Computed values

r2SCAN+D3(BJ)-ATM+SOC gives BaIr2As2 (I4/mmm) a density of states within about 0.2 eV of the Fermi energy of 0.522 states/eV per atom.
DFT (r2SCAN) gives Np2Ni2In (P4/mbm) (remark: not the ground state) a net spin moment of 1.5 Bohr magnetons per atom.
DFT (PBEsol) gives a tellurium-on-bismuth substitution (Te_Bi) in K2Ca2SbBi (P4mm) (1 out of 4) (remark: doubtful: the moment doesn't fit the electron count, so bands are partly filled on this k-mesh) a total magnetization of the cell of 0.778 μ_B and a largest local spin magnetic moment μ_spin of 0.037 μ_B.
PBEsol+DMFT predicts that Fe2CaBa3O9 (P-3m1) has a highest long-lived on-site d-electron moment in the paramagnetic (PM) phase of 2.902 μ_B and a largest instantaneous d-shell magnetic moment of 3.167 μ_B.